Simulation summary

compound, space group, case, method, result
cubic Au4MgSc3, Im-3m, -, r2SCAN+rVV10, formation energy -0.78 eV/atom
orthorhombic GaBiO3, Pcca, -, "HSE06, on the structure from r2SCANh", electronic permittivity in HSE06 4.49
monoclinic VY2O5, C2/c, -, r2SCAN+U, volume 14.0 Å³/atom
cubic Na3TeF, Pm-3m, "temperature: 900, bands: hse06, carriers: electrons, doping: 19", perturbation theory (r2SCAN), "electronic permittivity, as AMSET was given it 3.7"
tetragonal RuBa3O7, P4/mbm, -, r2SCAN, magnetic moment 0.00 μB/atom
monoclinic Sn4InAg3Ba2(1 0 1), C2, -, r2SCAN, work function 3.88 eV
Sc4ZrN4, I4/m, -, PBEsol, logarithmic mean energy of the phonons that couple 40.5 meV; product of λ and the phonons' mean square energy 551 meV²
tetragonal InZnTi2, P4/mmm, -, PBEsol, bulk modulus 115 GPa